First-principles data

When Sc-doped wurtzite ZnO with Sc on 12.5% of cation sites and charge-compensating vacancies on 6.25% of cation sites (zero stress, one Zn39Sc6O48 special quasirandom structure (SQS), single-domain) is calculated with DFT (LDA) (remark: the same calculation in r2SCAN+rVV10 missed its lab check), the piezoelectric constant d33 is 20.4 pm/V, the piezoelectric constant d31 is -8.2 pm/V, the piezoelectric constant d15 is -10.7 pm/V and the piezoelectric constant d33,f of a clamped film (along c) is 10.17 pm/V. When cation-codoped polar orthorhombic Hf0.5Zr0.5O2 containing Ge (3.12% of cation sites) and Ce (3.12% of cation sites) (σ = 0, Hf15Zr15GeCeO64 SQS (one configuration), monodomain, direction 1 = longest axis, direction 3 = +P defined from the fluorite structure) is calculated with DFT-HSE06 (remark: not checked against measurements), the piezoelectric constant d33 is -1.8 pm/V, the piezoelectric constant d31 is -5.4 pm/V, the piezoelectric constant d32 is -1.8 pm/V, the piezoelectric constant d15 is -5.0 pm/V, the piezoelectric constant d24 is 7.8 pm/V and the piezoelectric constant d33,f of a clamped film (along c) is -3.68 pm/V. We ran DFT-HSE06 on polar orthorhombic (Pca21) HfO2 with Tm on 6.25% of the cation sites and compensating vacancies on 1.56% of the O sites (σ = 0, Hf30Tm2O63 SQS (one configuration), monodomain, direction 1 = longest axis, direction 3 = +P defined from the fluorite structure) (remark: not checked against measurements) and found that its piezoelectric constant d33 is -1.5 pm/V, its piezoelectric constant d31 is -3.4 pm/V, its piezoelectric constant d32 is -1.6 pm/V, its piezoelectric constant d15 is -3.2 pm/V, its piezoelectric constant d24 is 5.6 pm/V and its piezoelectric constant d33,f of a clamped film (along c) is -2.93 pm/V. When cation-codoped polar orthorhombic HfO2 containing Ga (9.38% of cation sites) and V (9.38% of cation sites) (σ = 0, Hf26Ga3V3O64 SQS (one configuration), monodomain, direction 1 = longest axis, direction 3 = +P defined from the fluorite structure) is calculated with r2SCAN+rVV10 (remark: not checked against measurements; uncertain, as one strain is very soft; functionals disagree widely), the piezoelectric constant d33 is -1.0 pm/V. We ran DFT (LDA) on Pca2_1 HfO2:(Y,Ce) with 6.25% Y and 3.12% Ce on the cation sublattice and 1.56% charge-compensating V_O on the O sublattice (σ = 0, Hf29Y2CeO63 SQS (one configuration), monodomain, direction 1 = longest axis, direction 3 = +P defined from the fluorite structure) (remark: not checked against measurements) and found that its piezoelectric constant d33 is -2.6 pm/V, its piezoelectric constant d31 is -0.4 pm/V, its piezoelectric constant d32 is -2.3 pm/V, its piezoelectric constant d15 is -0.7 pm/V, its piezoelectric constant d24 is 8.0 pm/V and its piezoelectric constant d33,f of a clamped film (along c) is -3.57 pm/V. When GaN (wurtzite), Be content 25% and Zr content 25% of cation sites (zero stress, one Ga24Be12Zr12N48 special quasirandom structure (SQS), single-domain) is calculated with DFT-HSE06 (remark: the same calculation in r2SCAN+rVV10 missed its lab check), the piezoelectric constant d33 is 10.3 pm/V, the piezoelectric constant d31 is -3.4 pm/V, the piezoelectric constant d15 is 0.0 pm/V and the piezoelectric constant d33,f of a clamped film (along c) is 7.31 pm/V. When cation-codoped polar orthorhombic HfO2 containing La (12.5% of cation sites) and Mo (6.25% of cation sites) (σ = 0, Hf26La4Mo2O64 SQS (one configuration), monodomain, direction 1 = longest axis, direction 3 = +P defined from the fluorite structure) is calculated with DFT-r2SCAN (remark: not checked against measurements; uncertain, as one strain is very soft), the piezoelectric constant d33 is -3.2 pm/V, the piezoelectric constant d31 is -13.0 pm/V, the piezoelectric constant d32 is 0.6 pm/V, the piezoelectric constant d15 is -7.4 pm/V and the piezoelectric constant d24 is 7.1 pm/V. We ran DFT (LDA) on polar orthorhombic Hf0.75Zr0.25O2 with Si substituting for 6.25% of the cations (σ = 0, Hf23Zr7Si2O64 SQS (one configuration), monodomain, direction 1 = longest axis, direction 3 = +P defined from the fluorite structure) (remark: not checked against measurements; uncertain, as one strain is very soft) and found that its piezoelectric constant d33 is -3.2 pm/V, its piezoelectric constant d31 is -4.1 pm/V, its piezoelectric constant d32 is -1.6 pm/V, its piezoelectric constant d15 is -7.5 pm/V and its piezoelectric constant d24 is 13.5 pm/V. When Sn-doped wurtzite ZnO with Sn on 2.08% of cation sites and charge-compensating vacancies on 2.08% of cation sites (zero stress, one Zn46SnO48 special quasirandom structure (SQS), single-domain) is calculated with DFT-PBEsol (remark: the same calculation in r2SCAN+rVV10 missed its lab check; the gap is narrow, which makes responses unsure), the piezoelectric constant d33 is 13.8 pm/V, the piezoelectric constant d31 is -6.2 pm/V, the piezoelectric constant d15 is -13.1 pm/V and the piezoelectric constant d33,f of a clamped film (along c) is 7.27 pm/V. We ran DFT-PBEsol on polar orthorhombic (Pca21) Hf0.75Zr0.25O2 with Al on 6.25% of the cation sites and compensating vacancies on 1.56% of the O sites (σ = 0, Hf23Zr7Al2O63 SQS (one configuration), monodomain, direction 1 = longest axis, direction 3 = +P defined from the fluorite structure) (remark: not checked against measurements) and found that its piezoelectric constant d33 is -2.3 pm/V, its piezoelectric constant d31 is -5.5 pm/V, its piezoelectric constant d32 is -2.0 pm/V, its piezoelectric constant d15 is -8.5 pm/V, its piezoelectric constant d24 is 13.3 pm/V and its piezoelectric constant d33,f of a clamped film (along c) is -4.31 pm/V. We ran DFT-HSE06 on polar orthorhombic (Pca21) Hf0.5Zr0.5O2 with K on 6.25% of the cation sites and compensating vacancies on 4.69% of the O sites (σ = 0, Hf15Zr15K2O61 SQS (one configuration), monodomain, direction 1 = longest axis, direction 3 = +P defined from the fluorite structure) (remark: not checked against measurements; a more distorted form of the stress-free polar phase is lower) and found that its piezoelectric constant d33 is -0.8 pm/V, its piezoelectric constant d31 is -2.9 pm/V, its piezoelectric constant d32 is -3.6 pm/V, its piezoelectric constant d15 is -3.7 pm/V, its piezoelectric constant d24 is 4.8 pm/V and its piezoelectric constant d33,f of a clamped film (along c) is -2.79 pm/V. When wurtzite GaN with Ca on 25% of the cation sites and Nb on 12.5% of the cation sites (stress-free, one quasi-random Ga30Ca12Nb6N48 cell, single domain) is calculated with DFT-HSE06 (remark: the same calculation in r2SCAN+rVV10 missed its lab check; functionals disagree widely), the piezoelectric constant d33 is 2.0 pm/V and the piezoelectric constant d33,f of a clamped film (along c) is -0.83 pm/V. We ran r2SCAN+rVV10 on cation-codoped polar orthorhombic Hf0.5Zr0.5O2 containing Sc (12.5% of cation sites) and Mo (6.25% of cation sites) (σ = 0, Hf13Zr13Sc4Mo2O64 SQS (one configuration), monodomain, direction 1 = longest axis, direction 3 = +P defined from the fluorite structure) (remark: not checked against measurements) and found that its piezoelectric constant d33 is -2.8 pm/V, its piezoelectric constant d31 is -5.7 pm/V, its piezoelectric constant d32 is -2.6 pm/V, its piezoelectric constant d15 is -5.5 pm/V, its piezoelectric constant d24 is 7.6 pm/V and its piezoelectric constant d33,f of a clamped film (along c) is -4.93 pm/V. We ran DFT (LDA) on wurtzite ZnS with Mg on 33.3% of the cation sites (stress-free, one quasi-random Zn32Mg16S48 cell, single domain) (remark: not checked against measurements) and found that its piezoelectric constant d33 is 5.0 pm/V, its piezoelectric constant d31 is -2.7 pm/V, its piezoelectric constant d15 is -6.7 pm/V and its piezoelectric constant d33,f of a clamped film (along c) is 2.93 pm/V. We ran r2SCAN+rVV10 on wurtzite ZnO with Na on 25% of the cation sites and B on 25% of the cation sites (stress-free, one quasi-random Zn24Na12B12O48 cell, single domain) (remark: this method missed its lab check; uncertain, as one strain is very soft) and found that its piezoelectric constant d33 is 19.6 pm/V, its piezoelectric constant d31 is -7.8 pm/V and its piezoelectric constant d15 is -14.3 pm/V. When polar orthorhombic (Pca21) HfO2 with Sc on 9.38% of the cation sites and V on 9.38% of the cation sites (stress-free, one quasi-random Hf26Sc3V3O64 cell, single domain, axis 1 the long one and 3 along the polarization as counted from fluorite) is calculated with r2SCAN+rVV10 (remark: not checked against measurements; uncertain, as one strain is very soft; functionals disagree widely), the piezoelectric constant d33 is -4.4 pm/V. When cation-codoped polar orthorhombic Hf0.5Zr0.5O2 containing Ga (3.12% of cation sites) and P (3.12% of cation sites) (σ = 0, Hf15Zr15GaPO64 SQS (one configuration), monodomain, direction 1 = longest axis, direction 3 = +P defined from the fluorite structure) is calculated with DFT (LDA) (remark: not checked against measurements), the piezoelectric constant d33 is -2.4 pm/V, the piezoelectric constant d31 is -2.4 pm/V, the piezoelectric constant d32 is -2.7 pm/V, the piezoelectric constant d15 is -2.0 pm/V, the piezoelectric constant d24 is 9.9 pm/V and the piezoelectric constant d33,f of a clamped film (along c) is -4.25 pm/V. We ran DFT-HSE06 on GaN (wurtzite), Cr content 4.17% of cation sites (zero stress, one Ga46Cr2N48 special quasirandom structure (SQS), single-domain) (remark: the same calculation in r2SCAN+rVV10 missed its lab check; uncertain, as one strain is very soft) and found that its piezoelectric constant d33 is 3.0 pm/V, its piezoelectric constant d31 is -1.4 pm/V and its piezoelectric constant d15 is -2.1 pm/V.